Simulation summary

[r2SCAN+U] SrCr2O4 [Pmmn], at 600 K: median velocity of phonons carrying heat along the best-conducting direction = 3.1 km/s, median phonon lifetime (heat-carrying modes, κ_max direction) = 2.9 ps
[r²SCAN] La3BO3N2 [Pnma]: E_above_hull = 7 meV atom⁻¹, atomisation energy per atom = 6.74 eV atom⁻¹, ρ_calc = 6.43 g/cc